With r²SCAN ΔSCF on r²SCAN+rVV10 geometries, we obtain for an O atom (bonded to O, and to O of the surface) of intact adsorbed O3 on HfO2(001) (monoclinic, clean surface) (surface coverage 0.95 nm⁻²) (remark: its lab check passed, but had no case like this; the surface is metastable, as it has a lower form; at best metastable, as a reacted form is lower; a bond of the surface opens; less sure, as electrons probably drifted into a level that the hole pulls down) an EB(O 1s) (adsorbate-free surface E_vac = 0, calibrated to one experimental line) of 540.76 eV, a ΔBE(O 1s) vs. the substrate peak of 4.71 eV and a core-hole screening contribution to the O 1s BE shift relative to the substrate signal of 0.55 eV.
Calculations on a surface O atom (bonded to Si, and to Ge of the adsorbate; 0.3 Å below the adsorbate-free surface's top heavy atom; one of 2 alike) beside the adsorbed product of the step O-H* + O-GeI3* → (O)2GeI2* + HI (earlier: GeI4 binds at O-H and loses I as HI) on amorphous SiO2 with 4.1 OH per nm² (coverage 0.69 per nm²) with r²SCAN ΔSCF on r²SCAN+rVV10 geometries (remark: its lab check passed, but had no case like this; one small patch, and a learned potential made the glass; the surface is metastable, as it has a lower form; the product may have lower forms) yield an EB(O 1s) (adsorbate-free surface E_vac = 0, calibrated to one experimental line) of 537.85 eV, a ΔBE(O 1s) vs. the substrate peak of -0.35 eV, an initial-state term of ΔEB(O 1s) relative to the substrate line of 0.21 eV and a core-hole screening contribution to the O 1s BE shift relative to the substrate signal of -0.56 eV.
With r²SCAN ΔSCF on r²SCAN+rVV10 geometries, we obtain for a surface O atom (bonded to 3 Zr, and to Hf of the adsorbate; 0.6 Å below the adsorbate-free surface's top heavy atom) beside intact adsorbed HfBr4 on ZrO2(-111) (monoclinic, hydroxylated, bridging OH at 4.5 nm⁻²) (surface coverage 0.75 nm⁻²) (remark: its lab check passed, but had no case like this; a bond of the surface opens) an EB(O 1s) (adsorbate-free surface E_vac = 0, calibrated to one experimental line) of 534.97 eV, a ΔBE(O 1s) vs. the substrate peak of 0.31 eV, an initial-state term of ΔEB(O 1s) relative to the substrate line of 0.40 eV and a core-hole screening contribution to the O 1s BE shift relative to the substrate signal of -0.09 eV.
With r²SCAN ΔSCF on r²SCAN+rVV10 geometries, we obtain for a surface O atom (bonded to Al, and to W of the adsorbate; 0.8 Å above the adsorbate-free surface's top heavy atom) beside intact adsorbed WOCl4 on bare α-Al2O3(0001) (coverage 0.73 per nm²) (remark: its lab check passed, but had no case like this; partly dissociated, with a bond stretched by over 18%; at best metastable, as a reacted form is lower; a bond of the surface opens; less sure, as electrons probably drifted into a level that the hole pulls down) an EB(O 1s) (adsorbate-free surface E_vac = 0, calibrated to one experimental line) of 537.00 eV, a ΔBE(O 1s) vs. the substrate peak of 1.66 eV and a core-hole screening contribution to the O 1s BE shift relative to the substrate signal of -1.06 eV.